DFT results

formula & symmetry & method & result \\
\hline
tetragonal PtAlCrO6 & P42nm & r2SCAN & magnetisation 0.13 T; spin polarisation at Fermi level 100 % \\
monoclinic Cr2TiS4 & C2/m & r2SCAN & magnetisation 0.75 T; spin polarisation at Fermi level 16 % \\
trigonal ordered LaCo2Ga0.5Al0.5 & P-3m1 & r2SCAN & magnetisation 0.45 T; spin polarisation at Fermi level -30 % \\
rhombohedral RbK2UCl6 & R3 & r²SCAN+U & magnetisation 0.098 T \\
tetragonal CaAg5F8 & I-4 & r2SCAN & magnetisation 0.062 T \\
orthorhombic V2CoRh3 & Cmmm & r2SCAN & magnetisation 0.033 T; spin polarisation at Fermi level 47 % \\
Fe6CoPd5 & Immm & r2SCAN & magnetisation 1.60 T; spin polarisation at Fermi level -66 % \\
orthorhombic CaEuAuN & Cmcm & r2SCAN & magnetisation 0.98 T; spin polarisation at Fermi level 87 % \\